{"formula": "Th at the coincidence interface of Ir(111) with Ti(0001)", "case": "one solute atom per 1.02 nm², matched at 16:13 surface cells, rotated by 13.9°, Ti strained by 2.7% and 2.7%", "xc": "r²SCAN", "remark": "not checked against measurements; an idealized interface, with no sites tried inside the Ti; the interface's composition is only metastable; a lower structure may exist; the conductor would break within itself first", "E_seg,FS (solute, bulk Ir substitutional site to Ir fracture surface, negative if bound) [eV]": -4.47}
{"formula": "Al at the Σ5 (001) twist boundary in face-centred cubic Ir", "case": "1 solute atom per 0.74 nm²", "xc": "r²SCAN", "remark": "not checked against measurements", "free-surface segregation energy, ΔE_seg^FS, relative to substitutional solute in bulk Ir, for the lowest-energy site on either fracture surface (negative = segregation favored) [eV]": -0.57}
{"formula": "Th at the Ir(111)/TiN(001) coincidence interface", "case": "Γ = 1/1.02 atoms/nm², 16:11 interface supercell, twisted by 4.3°, TiN lattice strained 3.6% and 0.3%", "xc": "r²SCAN", "remark": "not checked against measurements; an idealized interface, with no sites tried inside the TiN", "E_seg,FS (solute, bulk Ir substitutional site to Ir fracture surface, negative if bound) [eV]": -4.52}
{"formula": "Cu at the Ir(111)/TaN(0001) coincidence interface with Ta-terminated WC-type TaN", "case": "Γ = 1/1.02 atoms/nm², 16:13 interface supercell, twisted by 13.9°, TaN lattice strained 2.7% and 2.7%", "xc": "r²SCAN", "remark": "not checked against measurements; an idealized interface, with no sites tried inside the TaN; the host has moments that may be an artifact; the conductor would break within itself first", "E_seg,FS (solute, bulk Ir substitutional site to Ir fracture surface, negative if bound) [eV]": -0.42}
{"formula": "Ti at the Ir/β-Si3N4 coincidence phase boundary, (111) plane of Ir against (0001) plane of β-Si3N4", "case": "Γ = 1/1.60 atoms/nm², 25:3 interface supercell, twisted by 30°, Si3N4 lattice strained 3.2% and 3.2%", "xc": "r²SCAN", "remark": "not checked against measurements; an idealized interface, with no sites tried inside the Si3N4; includes a transfer of charge that parted faces wouldn't have", "surface segregation energy E_seg^surf relative to substitution in bulk Ir, solute on the Si3N4 fracture surface (negative if bound) [eV]": 1.79}
{"formula": "Al at the coincidence interface of Ir(111) with Si-terminated 3C-SiC(111)", "case": "one solute atom per 0.77 nm², matched at 4:3 surface cells, rotated by 30°, SiC strained by 1.9% and 1.9%", "xc": "r²SCAN", "remark": "not checked against measurements; an idealized interface, with no sites tried inside the SiC; the conductor would break within itself first", "E_seg,FS (solute, bulk Ir substitutional site to Ir fracture surface, negative if bound) [eV]": -0.41}
{"formula": "interfacial P in the Ir(111)/SiO2(0001) coincidence interface (crystalline SiO2, α-quartz structure, O-terminated)", "case": "Γ = 1/0.83 atoms/nm², 13:4 interface supercell, twisted by 13.9°, SiO2 lattice strained -0.4% and -0.4%", "xc": "r²SCAN", "remark": "not checked against measurements; an idealized interface, with no sites tried inside the SiO2; the partner has distorted; the fracture surfaces are metastable; the bare oxygen-rich face may have a lower form", "E_seg,FS (solute, bulk Ir substitutional site to Ir fracture surface, negative if bound) [eV]": -3.58}